- zinc oxide (ZnO) [P6₃mc], hexagonal wurtzite, hydrostatic pressure held at 4 GPa, stretched along [0001], other stresses kept at their hydrostatic values, stress and strain zeroed after pressurization: r2SCAN shortest Zn-O distance (among the unstrained crystal's neighbours, at the highest stress) 1.98 Å, longest Zn-O distance (among the unstrained crystal's neighbours, at the highest stress) 2.20 Å